Computed values

r2SCAN, Reuss's bound at 300 K run on Zr6FeGa2 (#189) finished: Reuss bulk modulus at 300 K by r2SCAN = 100.4 GPa
r2SCAN, Reuss's bound at 300 K run on GdNiC2 (#38) finished: Reuss bulk modulus at 300 K by r2SCAN = 146.9 GPa
r2SCAN, Reuss's bound at 300 K run on Hg3BeS4 (I-42m) finished: Reuss bulk modulus at 300 K by r2SCAN = 64.8 GPa
r2SCAN, Reuss's bound at 300 K run on Ti4GeSi3 (#11) finished: Reuss bulk modulus at 300 K by r2SCAN = 143.2 GPa
r2SCAN, Reuss's bound at 300 K run on Fe3GaGe2 (#191) finished: Reuss bulk modulus at 300 K by r2SCAN = 119.6 GPa
r2SCAN, Reuss's bound at 300 K run on Ni8GeSi7 (P-1) finished: Reuss bulk modulus at 300 K by r2SCAN = 166.4 GPa
r2SCAN, Reuss's bound at 300 K run on Ba3Al10TiO20 (#12) finished: Reuss bulk modulus at 300 K by r2SCAN = 128.3 GPa
r2SCAN, Reuss's bound at 300 K run on AlB2 (P6/mmm) finished: Reuss bulk modulus at 300 K by r2SCAN = 175.8 GPa [measured: bulk modulus 170 GPa]
r2SCAN, Reuss's bound at 300 K run on MgSnP2 (I-42d) finished: Reuss bulk modulus at 300 K by r2SCAN = 61.3 GPa
r2SCAN, Reuss's bound at 300 K run on Sc5Si2Te2 (#64) finished: Reuss bulk modulus at 300 K by r2SCAN = 70.6 GPa
r2SCAN, Reuss's bound at 300 K run on TiNb3B8 (#191) finished: Reuss bulk modulus at 300 K by r2SCAN = 273.4 GPa
r2SCAN, Reuss's bound at 300 K run on Ta5Mo (P4/mmm) finished: Reuss bulk modulus at 300 K by r2SCAN = 207.4 GPa